{"compound": "FeNaS4Ti", "space_group": "Cm", "system": "at p = 2.5 GPa", "method": "HSE06", "net spin moment [μ_B/atom]": 0.14}